Simulation summary

CH₃OH(ads) → CH₃(ads) + OH(ads) on F-covered Ir(211), initial F coverage 12.8 atoms nm⁻², simulation cell of 1.09 nm² in the surface plane; r2SCAN+rVV10//rev-vdW-DF2 (remark: not checked against measurements; the layer rearranges into a higher form than its reference, and a lower one may exist); Δ_rE for separately adsorbed species 0.17 eV
otherwise clean InSb(110), reaction Cl* + H* → HCl(g) (recombinative desorption) at two bonded surface atoms (In-Cl and Sb-H), 1.80 nm² cell; HSE06-D3(BJ)//r2SCAN+rVV10 (remark: not checked against measurements); ΔE_rxn (separated products) 1.03 eV; surface reaction energy excluding product desorption 0.53 eV; desorption energy of the gaseous product 0.50 eV
vitreous CaMgSi₂O₆, reaction Mg-O + NH3 → Mg-NH2 + H-O of one molecule with one Mg-O bond, 3 typical bonds, averaged; PBE0-D3(BJ) on r2SCAN+rVV10 geometries (remark: the same calculation in r2SCAN+rVV10 missed its lab check on reaction energies; a learned potential made the glass; the search is unsure in glasses with a metal; many such bonds gave no path; at some sites the attacked bond doesn't fully break; at some sites the product is barely a minimum); Δ_rE relative to the infinitely separated molecule and glass, negative if exoergic 1.58 eV
NH_ads → H_ads + N_ads on RuAl(110), Al/Ru-terminated; rev-vdW-DF2 (remark: not checked against measurements); Δ_rE for separately adsorbed species -0.15 eV
cyclo[C(O)CHCHCHCHCH]* → cyclo[CCHCHCHCHCH]* + O* on Rh(100); RPBE//rev-vdW-DF2 (remark: not checked against measurements); Δ_rE for separately adsorbed species 0.66 eV
the reaction Si3H8* → SiH3SiH2SiH2* + H* on Si-terminated IrSi(011) (axes b < a < c) precovered with 8.9 Cl per nm², 1.57 nm² cell; r2SCAN+rVV10//rev-vdW-DF2 (remark: not checked against measurements); Δ_rE for separately adsorbed species -1.78 eV
HCOOH(ads) → COOH(ads) + H(ads) on Mo(110) at a CO precoverage of 7.1 nm⁻², simulation cell of 1.12 nm² in the surface plane; RPBE//rev-vdW-DF2 (remark: not checked against measurements); Δ_rE for separately adsorbed species -0.71 eV
decomposition of surface Al(acac)(CH₃) to Al(acac)* and adsorbed CH₃ on Ru(10-11), acac: acetylacetonate; r2SCAN+rVV10//rev-vdW-DF2 (remark: this method puts whole depositions too far uphill); Δ_rE for separately adsorbed species -0.11 eV
bare Cu(111), reaction ZnEt* → Zn* + Et* (further dissociation; following ZnEt2 → ZnEt* + Et*; the grafted Zn is bonded to three Cu of the surface), 0.88 nm² cell; rev-vdW-DF2//r2SCAN+rVV10 (remark: not checked against measurements; other bonds change too); reaction energy, E(products) − E(reactants) 0.67 eV
hydrogen-terminated silicon (110) with one Si-H bond per top-layer atom, etch step (*Si)(*SiH)2Si• + Br2(g) → (*Si)(*SiH)2SiBr + Br(g) (the dangling bond taking Br from Br2), periodic slab with a lateral area of 1.25 nm²; HSE06-D3(BJ)//r2SCAN+rVV10 (remark: not checked against measurements; without the halogen atom's spin-orbit coupling); energy of reaction for infinitely separated reactants and products -1.48 eV; reaction energy from separated reactants to adsorbed products -1.94 eV
reaction TiCl₄* + SiCl₃* → TiCl₃* + SiCl₄* on the Si/Ti-terminated Ti₅Si₃(0001) surface; rev-vdW-DF2 (remark: this method puts whole depositions too far uphill; the program warned about an electronic state); Δ_rE for separately adsorbed species 0.17 eV
amorphous SiO2 of ordinary density, built by bond switching, reaction Si-O + HCl → Si-Cl + H-O of one molecule with one Si-O bond, at one 1.64 Å bond picked for a low transition state, with the attacked Si bonded to 4 O, and the leaving O to 2 Si at an angle of 113° to the bond; PBE0-D3(BJ) on r2SCAN+rVV10 geometries (remark: the same calculation in r2SCAN+rVV10 missed its lab check on reaction energies; the glass is a bond-switching model); Δ_rE relative to the infinitely separated molecule and glass, negative if exoergic 0.37 eV
surface reaction SiH₄_ad → SiH₃_ad + H_ad on Si-terminated TaSi₂(10-12) in the presence of 6.5 coadsorbed I per nm², simulation cell of 1.53 nm² in the surface plane; RPBE//rev-vdW-DF2 (remark: not checked against measurements; the surface itself rearranges; an adsorbed state may be short-lived; the layer rearranges into a higher form than its reference, and a lower one may exist; the search may have missed a lower arrangement of the layer); Δ_rE for separately adsorbed species 1.33 eV
(0001)-oriented β-Si₃N₄ covered by NH₂ and NH species at respective areal densities of 6.0 and 6.0 per nm², etch step (*N)2(*NH)Si(CF3) + HF(g) + H2O(g) → (*N)2SiF(CF3) + *NH2 + H2O(g) (HF breaking the Si-N back bond (to *NH), with H2O as the proton's relay), periodic slab with a lateral area of 1.50 nm²; RPBE//r2SCAN+rVV10 (remark: not checked against measurements; the path runs on past a lower adduct); energy of reaction for infinitely separated reactants and products 1.68 eV; reaction energy from separated reactants to adsorbed products 1.64 eV; desorption energy of the gas-phase product 0.04 eV
the reaction SiHC(CH3)(NCH3)2* → SiC(CH3)(NCH3)2* + H* on Ni(111); rev-vdW-DF2 (remark: not checked against measurements); Δ_rE for separately adsorbed species -0.12 eV
elementary step cyclo[CH(SiCl₂)CHCHCHCH]* → (Cp)* + SiCl₂* on Si/Ti-terminated (131) C54-TiSi₂ in the a < b < c axis convention; optB88-vdW//rev-vdW-DF2 (remark: not checked against measurements); Δ_rE for separately adsorbed species -1.27 eV
bare GaP(110), reaction Be (adatom) + Ga (top layer) → Be (top layer) + Ga (adatom) (an adatom's exchange into the top layer), 1.25 nm² slab cell; r2SCAN+rVV10 (remark: not checked against measurements); reaction energy, E(products) − E(reactants) -1.28 eV
the reaction SiHCH3* → SiCH3* + H* on Si-terminated HfSi(210) (axes b < c < a); optB88-vdW//rev-vdW-DF2 (remark: not checked against measurements); Δ_rE for separately adsorbed species 0.60 eV
vitreous As₂Se₃, reaction As-Se + HCl → As-Cl + H-Se of one molecule with one As-Se bond, lowest value found among bonds of this type; r2SCAN+rVV10 (remark: this method missed its lab check on reaction energies; a learned potential made the glass); Δ_rE relative to the infinitely separated molecule and glass, negative if exoergic -0.27 eV
reaction Hf(CH3O)(MeCp)2(CH3)* + H* → Hf(MeCp)2(CH3)* + CH3OH* on Hf/N-terminated HfN(100); r2SCAN+rVV10//rev-vdW-DF2 (remark: this method puts whole depositions too far uphill); Δ_rE for separately adsorbed species 1.89 eV
surface step SiH₃CH₃* → CH₃* + SiH₃* on Si-terminated tetragonal MoSi₂(112) with a preadsorbed Br coverage of 6.5 nm⁻², simulation cell of 1.24 nm² in the surface plane; r2SCAN+rVV10//rev-vdW-DF2 (remark: not checked against measurements; the surface itself rearranges; the layer rearranges into a higher form than its reference, and a lower one may exist; the layer has a lower arrangement that the search missed); Δ_rE for separately adsorbed species -0.24 eV
bare (0001) surface of α-Al₂O₃, ligand transfer O* + COCl2 → O-COCl* + Cl*, which hands Cl to a top Al atom (originally bonded to 3 O), lateral cell area of 1.37 nm²; RPBE//r2SCAN+rVV10 (remark: not checked against measurements; includes a rearrangement of the surface); ΔE from the separated reactants to the product -1.91 eV
CuCl(110), ligand transfer Cl* + Hacnac → acnac* + HCl (acnac = 4-iminopent-2-en-2-olate), which hands acnac to a top Cu atom (originally bonded to 3 Cl), 1.60 nm² cell; r2SCAN+rVV10 (remark: not checked against measurements; the whole slab distorted, so it may not be the real surface); energy of reaction from isolated reactants to desorbed products, with the surface in its most stable structure found 0.32 eV
reaction Al(N(CH3)2)(dmap)* → Al(N(CH3)2)* + dmap* on Al-terminated Ni2Al3(10-11), dmap: 1-dimethylamino-2-propoxide; rev-vdW-DF2 (remark: this method puts whole depositions too far uphill); Δ_rE for separately adsorbed species 0.19 eV
step in which adsorbed Al(C₂H₅)₃Cl and adsorbed NiCl react to give adsorbed Al(C₂H₅)₂Cl and adsorbed Ni(C₂H₅)Cl on Al-terminated NiAl(100); rev-vdW-DF2 (remark: this method puts whole depositions too far uphill); Δ_rE for separately adsorbed species -0.75 eV
hydrogen-terminated germanium (110) with one Ge-H bond per top-layer atom, etch step (*Ge)(*GeH)2GeH + H(g) → Ge-H-Ge, with the radical bridging the two atoms whose bond has parted (H• breaking the Ge-Ge chain bond), periodic slab with a lateral area of 1.36 nm²; RPBE//r2SCAN+rVV10 (remark: not checked against measurements; the product isn't quite the equation's); E(product) − E(separated reactants) at the best site found -0.46 eV
dissociation of adsorbed CH₂CCHC into adsorbed CH₂CCC and H on the Co/Si-terminated CoSi₂(110) surface; r2SCAN+rVV10//rev-vdW-DF2 (remark: not checked against measurements); Δ_rE for separately adsorbed species 0.39 eV
reaction Ta(cyclo[CCHCHCHCH])(Cp)* → Ta(Cp)* + cyclo[CCHCHCHCH]* on N-terminated ε-TaN(10-11); r2SCAN+rVV10//rev-vdW-DF2 (remark: this method puts whole depositions too far uphill; an adsorbate's ring lies on the surface, and has nearly left its metal); Δ_rE for separately adsorbed species 0.24 eV
clean W(110), reaction NH2* → NH* + H* (ligand's decomposition on a metal; following NH3 → NH2* + H), 1.13 nm² slab cell; rev-vdW-DF2//r2SCAN+rVV10 (remark: not checked against measurements); reaction energy, E(products) − E(reactants) -0.91 eV; reaction energy to the product, at the best site found -0.95 eV
adsorbate-free GaSb(110), etch step *Ga + *SbH2 + HF(g) → *Ga-F + SbH3(g) (HF turning SbH2 into SbH3; once the site has reacted with 2 HF), lateral cell area of 1.58 nm²; RPBE//r2SCAN+rVV10 (remark: not checked against measurements; other bonds change too; the reference surface relaxed to a lower form); reaction energy from the separated reactants to the separated products, at the best site found -0.07 eV
reaction Al(N(CH3)2)2(MeCp)* → Al(N(CH3)2)(MeCp)* + N(CH3)2* on Al-terminated D023-ZrAl3(110); optB88-vdW//rev-vdW-DF2 (remark: this method puts whole depositions too far uphill); Δ_rE for separately adsorbed species -0.59 eV
the reaction Si(CH3)3(OC(CH3)(CHC(CH3)(O)))* → acac* + Si(CH3)3* on Pt(111), acac: acetylacetonate; RPBE//rev-vdW-DF2 (remark: not checked against measurements); Δ_rE for separately adsorbed species 0.16 eV